Calculated properties

| Formula | Symmetry | Method | Remark | ΔH_mix relative to ThCl4 (I41/amd) and HfCl4 (I41/amd) [meV atom⁻¹] |
|---|---|---|---|---|
| Cl8HfTh | #119 | HSE06 | doubtful: it includes the strain energy of another functional's geometry | 18.56 |